Computed values

AuRb₂I (space group R3m, No. 160)
functional: PET-OMat-S (machine-learned potential)
B0: 9 GPa

Al₄Ga₃N₇ (space group R3m, No. 160)
functional: DFT (PBEsol)
B0: 196 GPa